Calculated properties

[PBEsol] InGaNAs [P3m1]: average DOS within approximately ±0.2 eV of the Fermi level = 0.105 states/eV per atom
[PBE] NbHfO4 [P-4m2], +2% uniaxial strain along [001]: average DOS within approximately ±0.2 eV of the Fermi level = 0.653 states/eV per atom
[PBE] Cr3Si-type HgTi3: average DOS within approximately ±0.2 eV of the Fermi level = 0.882 states/eV per atom
[r2SCAN] AlFe2Y2Sb [Amm2]: average DOS within approximately ±0.2 eV of the Fermi level = 0.700 states/eV per atom, spin polarization ratio near the Fermi energy = 3.41 %, largest atomic spin magnetic moment = 2.697 μ_B
[PBE] L10 GaTi, -2.4% biaxial strain in the (001) plane: average DOS within approximately ±0.2 eV of the Fermi level = 0.746 states/eV per atom, avg. Fermi velocity vF = 4.058 10⁵ m/s, energy relative to the unstrained structure = 11.85 meV per atom, ⟨σ∥⟩ (tension positive) = -4.612 GPa
[RPBE] SnPdPtSi [Pmc2_1], on the lattice of PtPdGeSi: average DOS within approximately ±0.2 eV of the Fermi level = 0.230 states/eV per atom
[LDA] NbSeTe [P-6m2]: average DOS within approximately ±0.2 eV of the Fermi level = 1.068 states/eV per atom
[PBE] ReWS4 [P-6m2], on the lattice of TiReS4: average DOS within approximately ±0.2 eV of the Fermi level = 0.503 states/eV per atom
[revTPSS] Ga2NP [P3m1], -1% biaxial strain in the (0001) plane: average DOS within approximately ±0.2 eV of the Fermi level = 0.089 states/eV per atom
[PBEsol+SOC] Sn8CuAu [C222], +1.5% shear strain between [100] and [001] (remark: doubtful): average DOS within approximately ±0.2 eV of the Fermi level = 0.452 states/eV per atom
[rev-vdW-DF2] NiPdGe [P6_3/mmc]: average DOS within approximately ±0.2 eV of the Fermi level = 0.600 states/eV per atom
[PBEsol] monoclinic CoGe [C2/m], -2.4% biaxial strain in the (001) plane: average DOS within approximately ±0.2 eV of the Fermi level = 0.533 states/eV per atom, ⟨σ∥⟩ (tension positive) = -8.297 GPa
[PBEsol] B27 titanium monosilicide, +1.6% uniaxial strain along [001]: average DOS within approximately ±0.2 eV of the Fermi level = 0.316 states/eV per atom, energy relative to the unstrained structure = 3.189 meV per atom, longitudinal stress in uniaxial tension (+) or compression (−) = 4.479 GPa
[WC] TiZrSe3Te, 2D form: average DOS within approximately ±0.2 eV of the Fermi level = 0.262 states/eV per atom
[PBEsol] GaW3N [Pm-3m], -3.6% uniaxial strain along [001]: average DOS within approximately ±0.2 eV of the Fermi level = 0.444 states/eV per atom, energy relative to the unstrained structure = 31.93 meV per atom, longitudinal stress in uniaxial tension (+) or compression (−) = -21.65 GPa
[r2SCAN] 2H AlCu3 martensite, -2% biaxial strain in the (001) plane: average DOS within approximately ±0.2 eV of the Fermi level = 0.283 states/eV per atom, energy relative to the unstrained structure = 8.086 meV per atom, ⟨σ∥⟩ (tension positive) = -5.256 GPa
[PBEsol] NiCo3Si4 [R3], on the lattice of Co3PtSi4: average DOS within approximately ±0.2 eV of the Fermi level = 0.419 states/eV per atom
[r2SCAN+SOC] HfMg [R-3m]: average DOS within approximately ±0.2 eV of the Fermi level = 0.580 states/eV per atom, avg. Fermi velocity vF = 3.840 10⁵ m/s
[PBE+SOC] rock-salt yttrium monoantimonide [Fm-3m]: average DOS within approximately ±0.2 eV of the Fermi level = 0.146 states/eV per atom
[r2SCAN+rVV10] TaSn2Se6 [P-3m1]: average DOS within approximately ±0.2 eV of the Fermi level = 0.255 states/eV per atom
[PBEsol] C15 Zn2Hf: average DOS within approximately ±0.2 eV of the Fermi level = 1.165 states/eV per atom
[optB88-vdW] SnTaS2Se2 [P3m1]: average DOS within approximately ±0.2 eV of the Fermi level = 0.394 states/eV per atom
[LDA] VWSe2Te2 [P3m1], on the lattice of WMoSe2Te2 (remark: doubtful): average DOS within approximately ±0.2 eV of the Fermi level = 0.369 states/eV per atom, spin polarization ratio near the Fermi energy = -16.08 %
[PBEsol] BiSbSe3 [R3m], at 4 GPa: average DOS within approximately ±0.2 eV of the Fermi level = 0.187 states/eV per atom
[PBEsol] GaInPSb [P3m1], on the lattice of InGaAsSb: average DOS within approximately ±0.2 eV of the Fermi level = 0.164 states/eV per atom, avg. Fermi velocity vF = 3.377 10⁵ m/s
[LDA] CrVTaC [P-3m1], at 6 GPa: average DOS within approximately ±0.2 eV of the Fermi level = 0.701 states/eV per atom
[PBEsol] GaAlNAs [P3m1], +2% biaxial strain in the (0001) plane: average DOS within approximately ±0.2 eV of the Fermi level = 0.131 states/eV per atom, energy relative to the unstrained structure = 7.090 meV per atom, ⟨σ∥⟩ (tension positive) = 3.283 GPa
[PBE] Ni4GeSi3 [Pm]: average DOS within approximately ±0.2 eV of the Fermi level = 0.277 states/eV per atom
[PBEsol] MoZrN2 [P-3m1], +2% uniaxial strain along [1-100]: average DOS within approximately ±0.2 eV of the Fermi level = 0.338 states/eV per atom, avg. Fermi velocity vF = 3.382 10⁵ m/s, energy relative to the unstrained structure = 4.937 meV per atom, longitudinal stress in uniaxial tension (+) or compression (−) = 7.674 GPa
[WC] Pb3C2Ge [P3m1]: average DOS within approximately ±0.2 eV of the Fermi level = 0.242 states/eV per atom
[LDA] fluorite-type CoSi2 [Fm-3m], +0.8% biaxial strain in the (110) plane: average DOS within approximately ±0.2 eV of the Fermi level = 0.337 states/eV per atom, avg. Fermi velocity vF = 7.554 10⁵ m/s, energy relative to the unstrained structure = 1.607 meV per atom, ⟨σ∥⟩ (tension positive) = 2.566 GPa
[rev-vdW-DF2] C15 Zn2Zr: average DOS within approximately ±0.2 eV of the Fermi level = 1.270 states/eV per atom